When La on Zr's site next to a vacancy of O in monoclinic ZrO2 in P21/c is calculated with HSE, the E_bind (energy released on pairing) for La_Zr (q = 0) + V_O (q = +2) → (La_Zr-V_O) (q = +2) is 0.56 eV, the E_bind (energy released on pairing) for La_Zr (q = -1) + V_O (q = +2) → (La_Zr-V_O) (q = +1) is 1.05 eV, the E_bind (energy released on pairing) for La_Zr (q = -1) + V_O (q = +1) → (La_Zr-V_O) (q = 0) is 0.77 eV, the E_bind (energy released on pairing) for La_Zr (q = -1) + V_O (q = 0) → (La_Zr-V_O) (q = -1) is 0.28 eV and the E_bind (energy released on pairing) for La_Zr (q = -1) + V_O (q = -1) → (La_Zr-V_O) (q = -2) is 0.13 eV. When a B–vacancy defect pair (B_Al–V_N) in AlN is calculated with HSE (remark: B_Al–v_N can rearrange into a lower defect), the E_bind (energy released on pairing) for Fermi level at the valence band maximum is 1.57 eV, the E_bind (energy released on pairing) for Fermi level in the middle of the gap is 1.09 eV and the E_bind (energy released on pairing) for neutral pair from neutral constituents is 0.70 eV. When substitutional F on the O site in triclinic C10H6N2O4 in No. 2 (2i position, fractional coordinates 0.29, 0.43, 0.92) is calculated with HSE, the E(+1/0) - E_VBM is 0.58 eV and the E_CBM - E(+1/0) is 2.26 eV. When the (11-1) surface of Fe2O(SO4)2 in C2/m (ending in O (out of OS) over O, S (out of OS) and O, from the bulk band edges) is calculated with r2SCAN+U, the E_vac − E_CBM is 6.8 eV. We ran r²SCAN on the (10-11) hcp Y surface (terminated by Y over Y) and found that its μ_loc (topmost Y atoms) is 0.52 Bohr magnetons. When a native O interstitial in orthorhombic CaZnO2 in No. 33 is calculated with r2SCAN with HSE06 band edges, the no. of unpaired electrons for defect charge 0 is 0.00, the no. of unpaired electrons for defect charge -1 is 1 and the no. of unpaired electrons for defect charge -2 is 0.00. We ran r2SCAN+rVV10 on the (11-20) surface of CdS in P63mc (ending in CdS over CdS) and found that its theoretical surface electronic gap is 1.56 eV. We ran HSE on a Ba–Li defect pair (Ba_Hf–Li_i) in baddeleyite-type HfO2 (remark: shallow levels aren't counted) and found that its lowest stable charge state is -1 e.